DFT results

NbMoSi4 (niobium molybdenum silicide) (C2/m), 3 GPa by optB88-vdW => DOS within ~0.2 eV of EF 0.275 states/eV per atom
MgYPtGe2 (I-4m2) by PBEsol+SOC => computed band gap Eg 0.0 eV
Cd2PbS2Te (I-4m2) by r2SCAN => lowest q = 0 optical phonon frequency ν_opt (minus sign if imaginary) 16.28 cm-1
HfTa2W3C6 (hafnium tantalum tungsten carbide) (P4/mmm) by PET-MAD-S 1.6 (machine-learned potential) => volume per atom 11 A^3/atom
BeAg2TiSe4 (I-42m) by r2SCAN => mass density 5.222 g/cm³, mean nearest-neighbour (NN) spacing 2.378 Å, unit-cell parameter a 5.561 Å, cell parameter along the c axis 12.10 Å, mean Se-site bond distance (CN = 4) 2.489 Å
Hg2Zn3Se4Te (R3m), 2 GPa by MACE-MPA-0 (machine-learned potential) (remark: without LO-TO splitting) => highest phonon wavenumber at q = 0 (without LO–TO splitting) 218 cm-1
Hg3ZnSe4 (I-42m) by HSE06 => electron band mass 0.03 m_e
stannite Cu2CdGeSe4 (I-42m), uniaxial strain ε = +0.8% along [100] by r2SCAN => volume per atom 23 A^3/atom
CoNiAgIr intermetallic (Pmm2) by PBEsol+SOC => net magnetization 0.7 μB/atom
AlNbO4 (aluminum niobium oxide) (Cmmm) by QSGW => computed Eg^dir 4.159 eV
Mg2ZrS4 (magnesium zirconium sulfide) (C2/m) by MACE-MPA-0 (machine-learned potential) => volume per atom 23 A^3/atom
Mg2Rh (I4/mcm) by WC => DOS within ~0.2 eV of EF 0.351 states/eV per atom
PdHgS2 (palladium mercury sulfide) (P3m1) by PBEsol => enthalpy of formation -0.2 eV per atom
MgTiPtCu intermetallic (F-43m) by HSE06 => DOS within ~0.2 eV of EF 0.606 states/eV per atom, average electron speed at the Fermi level 4.126 10⁵ m/s, shear modulus (VRH average) 52.53 GPa, Young's modulus (Voigt–Reuss–Hill average) 140.1 GPa, elastic stiffness constant C11 175.1 GPa, elastic stiffness constant C12 122.2 GPa
Pt3Al intermetallic (Fm-3m), constrained to the Cu3Al lattice by rev-vdW-DF2 => lowest q = 0 optical phonon frequency ν_opt (minus sign if imaginary) 156.6 cm-1
Au7Si (Fm-3m) by r2SCAN => computed band gap Eg 0.0 eV